Within r2SCAN+rVV10, Cs3Pb2I7 (space group I4/mmm) is found to have an average atomic basin volume of cesium from Bader analysis of 44.8 Å^3, an average atomic basin volume of lead from Bader analysis of 25.3 Å^3 and an average atomic basin volume of iodine from Bader analysis of 56.4 Å^3.